Calculated properties

- PdTl$_{2}$Br$_{4}$Cl$_{2}$ [I4/mmm, no. 139]: LDA (remark: doubtful: the gap is so narrow that the bands may be crossed or inverted) calculated band gap 0.08 eV
- AgIn$_{2}$SbSe$_{2}$ [I$\bar{4}$m2, no. 119]: HSE12s calculated band gap 0.28 eV
- Ti2Ir5Rh [I4/mmm]: optPBE-vdW calculated band gap 0.00 eV
- MgZr2Sn [I4/mmm], (100) surface, 6.5 Å film: r2SCAN+D3(BJ)-ATM+SOC calculated band gap 0.00 eV
- (0 0 1)-oriented PdHg surface [P2$_{1}$3, no. 198], 13.0 Å film: PBEsol calculated band gap 0.00 eV
- (0 0 1)-oriented ZrPtSi$_{2}$ surface [Cmcm, no. 63], 7.8 Å film: HISS calculated band gap 0.00 eV
- WCo [R-3m]: HSE06 calculated band gap 0.00 eV
- (1 1 0)-oriented In$_{2}$SnSe surface [I$\bar{4}$2d, no. 122], 6.7 Å film: HSE06 calculated band gap 0.65 eV
- (0 1 0)-oriented Sc$_{4}$ZrN$_{5}$ surface [Immm, no. 71], 6.7 Å film: HSE06 calculated band gap 0.00 eV
- V2IrTe6 [C2/m], (100) surface, 9.6 Å film: HSE06 calculated band gap 0.00 eV
- (11$\bar{2}$0)-oriented InAl$_{4}$P$_{3}$Sb$_{2}$ surface [R3m, no. 160], 6.2 Å film: HSE06 calculated band gap 0.81 eV
- GaAlSbAs [Cm, no. 8]: B1WC calculated band gap 1.11 eV
- Sn$_{4}$As$_{3}$Se [Cmmm, no. 65]: HSE06 calculated band gap 0.00 eV
- (11$\bar{2}$0)-oriented SrRh$_{2}$O$_{6}$ surface [P$\bar{3}$1m, no. 162], 5.2 Å film: HSE06 calculated band gap 2.00 eV
- Sr$_{2}$CN$_{2}$F$_{2}$ [P$\bar{3}$m1, no. 164]: PBEsol calculated band gap 3.78 eV
- (11$\bar{2}$0)-oriented SrRhO$_{6}$I surface [P312, no. 149], 10.4 Å film: PBEsol calculated band gap 0.59 eV
- La$_{8}$PtAu$_{2}$, (110)-oriented film, about 10 Å thick (on the ordered crystal's own axes), with Y for the outermost La: HSE06 calculated band gap 0.00 eV
- La3Cu [Pnma], (100) surface, 3.5 Å film: HISS calculated band gap 0.00 eV
- Cu$_{3}$AgCd$_{2}$Si$_{2}$Te$_{8}$ [C2, no. 5]: HSEsol calculated band gap 1.14 eV
- (11$\bar{2}$0)-oriented SrMg$_{5}$P$_{4}$ surface [P$\bar{3}$m1, no. 164], 4.2 Å film: HISS calculated band gap 2.32 eV
- orthorhombic InVO$_{4}$: HSE06 calculated band gap 4.66 eV
- RuRh2Pd [R-3m], (11-20) surface, 5.4 Å film: HSE06 calculated band gap 0.00 eV
- (1 1 0)-oriented TiTaCo$_{2}$ surface [P4/mmm, no. 123], 8.0 Å film: HSEsol calculated band gap 0.00 eV
- RbSb [P2$_{1}$2$_{1}$2$_{1}$, no. 19]: r2SCAN-L calculated band gap 0.76 eV [measured: band gap = 0.88 eV]
- TaS3 [P21/m]: OFR2 (remark: doubtful: the gap is so narrow that the bands may be crossed or inverted) calculated band gap 0.10 eV [measured: TaS3 (phase not stated): optical gap = 0.16 eV (charge density wave state, full gap 2Delta, optical conductivity)]
- HfSn2S3Se3 [R3]: HSEsol calculated band gap 1.08 eV
- TaNbNi [Fddd], (100) surface, 5.0 Å film: HSE06 calculated band gap 0.00 eV
- (11$\bar{2}$0)-oriented BaSrCuGe surface [R3m, no. 160], 10.8 Å film: HSE06 calculated band gap 0.00 eV
- GaS [C2/m, no. 12]: LDA calculated band gap 1.37 eV [measured: GaS (β): band gap = 2.5 eV (indirect)]
- (1 0 0)-oriented MgBeZn$_{2}$O$_{4}$ surface [I$\bar{4}$2m, no. 121], 4.4 Å film: BEEF-vdW calculated band gap 0.40 eV
- CaCd3O2S2 [Pmm2]: HSE06 calculated band gap 1.70 eV
- Ag$_{3}$Al$_{5}$ [Cm, no. 8]: BEEF-vdW calculated band gap 0.00 eV